DFT results

crystal & symmetry & case & theory & In-As bond length (most elongated or least shortened bond) under a compressive strain of 10% [Å] & In-As bond length (most elongated or least shortened bond) under a compressive strain of 12% [Å] & In-As bond length (most elongated or least shortened bond) under a compressive strain of 14% [Å] & In-As bond length (most elongated or least shortened bond) under a compressive strain of 16% [Å] & In-As bond length (most elongated or least shortened bond) under a compressive strain of 18% [Å] & In-As bond length (most elongated or least shortened bond) under a compressive strain of 20% [Å] \\
\hline
InAs & F-43m & in compression along [100], other stresses relaxed & DFT (r2SCAN) & 2.632 & 2.632 & 2.633 & 2.634 & 2.637 & 2.639 \\